Simulation summary

monoclinic ScTi5N6 (space group C2/m) was studied in r2SCAN, where its calculated bandgap energy equals 0.0 eV.
rhombohedral ScIn3S6 (space group R32) was studied in r2SCAN+rVV10, where its calculated bandgap energy equals 1.3 eV.
LiGaBr4 (space group P21/c) was studied in r2SCAN+rVV10, where its calculated bandgap energy equals 4.0 eV.
Within r2SCAN, CuVO3 (space group Im-3) is found to have a calculated bandgap energy of 0.0 eV.
monoclinic Li4Ni3Sn3Nb2O16 (space group Cm) was studied in r2SCAN+U, where its calculated bandgap energy equals 2.6 eV.
Within HSE06, monoclinic Mg3Sb4S9 (space group C2/m) is found to have a calculated bandgap energy of 1.3 eV.
monoclinic RbTlS3 (space group P21) was studied in G0W0 with spin-orbit coupling, where its calculated bandgap energy equals 2.2 eV.
tetragonal NaBO2 (space group I-42d) was studied in HSE06, where its calculated bandgap energy equals 8.2 eV.
Within HSE06, triclinic MgSn18S41 (space group P1) is found to have a calculated bandgap energy of 2.0 eV.
Within r2SCAN, KFe4N4 (space group I4/m) is found to have a calculated bandgap energy of 0.2 eV.
Within r2SCAN, rhombohedral Lu2MoFe3 (space group R-3m) is found to have a calculated bandgap energy of 0.0 eV.
Within r2SCANh, SrCaHf2Ta4O12 (space group Pmm2) is found to have a calculated bandgap energy of 0.3 eV.
monoclinic SnPO3Cl3 (space group C2/m) was studied in r2SCAN, where its calculated bandgap energy equals 3.9 eV.
orthorhombic BaMg2P2 (space group Pnma) was studied in HSEsol, where its calculated bandgap energy equals 1.8 eV.
tetragonal TmTe (space group I41md) was studied in r2SCAN (remark: 4f levels left out), where its calculated bandgap energy equals 0.0 eV. Measurements on TmTe (Fm-3m) find a band gap of 0.3 eV (4f-5d gap).
Within DD-r2SCANH with spin-orbit coupling, GeS2 (space group C2/c) is found to have a calculated bandgap energy of 3.0 eV. Experimentally, GeS2 (phase not stated) has a band gap of 3.4 eV.
monoclinic ordered In0.5Al0.5Se (space group C2/c) was studied in HSE06, where its calculated bandgap energy equals 0.6 eV.
Ta2NO7 (space group P-1) was studied in r2SCAN+rVV10, where its calculated bandgap energy equals 3.0 eV.
tetragonal Lu2Ge2O7 was studied in HSE06, where its calculated bandgap energy equals 5.6 eV.
Within HSEsol, orthorhombic RbPaS3 (space group Pnma) is found to have a calculated bandgap energy of 2.7 eV.
Ca3Co2O5 (space group Pmn21) was studied in r2SCAN+U, where its calculated bandgap energy equals 1.6 eV.
Within r2SCAN+rVV10, monoclinic BeSn2N2 (space group P21) is found to have a calculated bandgap energy of 0.0 eV.
Within r2SCAN+U, tetragonal NiMnF4 (space group I41md) is found to have a calculated bandgap energy of 3.4 eV.
Within HSE06, orthorhombic Pd2S3 (space group Pmmn) is found to have a calculated bandgap energy of 1.1 eV.